r2SCAN+rVV10 run on niobium iron antimonide (110) [F-43m]/magnesium tungstate (110) [P2/c] finished: ideal work of separation = 1.16 J/m^2, shortest interatomic distance across the interface = 2.04 angstrom, interface dipole Δ = 0.01 eV
r2SCAN+rVV10 run on molybdenum diselenide monolayer supported on molybdenum (111) finished: work of separation without relaxation = 1.681 J/m^2, interfacial spacing = 2.071 angstrom, work function Φ of the contact = 4.025 eV, shift of the vacuum level caused by the 2D overlayer = 0.489 eV
r2SCAN+rVV10 run on anatase-type titanium dioxide (001)/osmium (0001) interface (remark: this method failed a lab check: a work of adhesion's change between two substrates) finished: ideal work of separation = 1.29 J/m^2, adhesion energy Wad (capped at twice the metal's surface energy) = 1.29 J/m^2, Young contact angle θY = 130 deg
HSE06 with spin–orbit coupling run on In0.625Ga0.375As0.8125P0.1875/InAs0.375P0.625 heterojunction, strained to InP (110) finished: electron barrier from the first layer into the second layer = 0.137 eV, hole barrier from the first layer into the second layer = 0.106 eV, calculated bandgap of the first layer = 0.733 eV, calculated bandgap of the second layer = 0.977 eV